Compound  Space group  Method  Result
La3Ga2Si3  Cmcm  r²SCAN  formation enthalpy -0.73 eV/atom
LaAuAs  Cm  r²SCAN  volume per atom 24.3 Å^3/atom
Ti3IrGa2  P4/mmm  r²SCAN  average Bader volume of Ti 10.8 Å^3; average Bader volume of Ir 22.7 Å^3; average Bader volume of Ga 18.6 Å^3
CaIn4Ga2  P4/nbm  r²SCAN  electric field gradient Vzz at Ca -0.48 ×10²¹ V/m²; Ca-site field-gradient asymmetry parameter 0.00; Ca NQCC (absolute value) 0.478 MHz; highest Ca NQR frequency 0.102 MHz; electric field gradient Vzz at In -12.1 ×10²¹ V/m²; In-site field-gradient asymmetry parameter 0.81
BaCu2SnS4  P3121  r²SCAN  electron effective mass m* 0.19 mₑ
LaRu2Si2N  I4/mmm  r²SCAN  K0 183 GPa
LaMo2Ge2C  P4/mmm  r²SCAN  number of 5d electrons per lanthanum atom in filled states 2.1; number of 4f electrons per lanthanum atom in filled states 0.2; centre of gravity of the occupied La 4f states with respect to the Fermi energy -1.60 eV; number of 4d electrons per molybdenum atom in filled states 5.2; centre of gravity of the occupied Mo 4d states with respect to the Fermi energy -2.84 eV; number of 4s electrons per germanium atom in filled states 1.3
NaGeTaO5  C2/c  r²SCAN  dE_g/dP 13.0 meV/GPa; calculated band gap volume deformation potential -1.05 eV; bulk modulus (K) 80.4 GPa
Sr2LaAl2Sb4  C2/m  r2SCAN+rVV10  L* (CIELAB colour) 68; CIELAB red-green coordinate a* 4; CIELAB b* -5; colour coordinate C* (CIELAB) 7
BaSrIn2  P4/mmm  r²SCAN  volume-normalized absorption cross section of a small nanosphere in water (400–700 nm) 29 μm²/μm³; volume-normalized absorption cross section of a small nanosphere in water (700–1350 nm) 7.5 μm²/μm³
Y2GaAl3  Pmm2  r²SCAN  NN Ga–Al separation 2.55 Å; first-neighbor distance r(Al–Al) 2.58 Å; NN Y–Al separation 3.13 Å; NN Y–Ga separation 3.14 Å
Cr5Rh  Cmmm  r²SCAN  ρλ along the worst axis 19.7 ×10⁻¹⁶ Ω m²; transport spin polarisation 31 %
Hf2Zr3Al  Pmc21  r²SCAN  electric field gradient Vzz at Al 1.86 ×10²¹ V/m²; Al-site field-gradient asymmetry parameter 0.49; Al NQCC (absolute value) 6.58 MHz; highest Al NQR frequency 1.89 MHz
Sr2PtSbO6  C2/m  r²SCAN  C11 164 GPa; C12 65.4 GPa; C13 60.7 GPa; C22 232 GPa; C23 122 GPa; C33 265 GPa
GaI  I4/mmm  r2SCAN + spin-orbit coupling  spin splitting of the valence band 0.00 meV; valence-band spin-splitting coefficient α 0.00 eV Å; CB spin splitting 0.00 meV; linear spin-splitting coefficient of the conduction band 0.00 eV Å
Li4Co3Mn(PO4)4  Pm  r2SCAN+U  number of 3d electrons per cobalt atom in filled states 7.2; Co 3d-band center vs. VBM (occupied states) -3.06 eV; number of 3d electrons per manganese atom in filled states 5.2; Mn 3d-band center vs. VBM (occupied states) -2.15 eV; number of 3p electrons per phosphorus atom in filled states 1.1; P 3p-band center vs. VBM (occupied states) -6.57 eV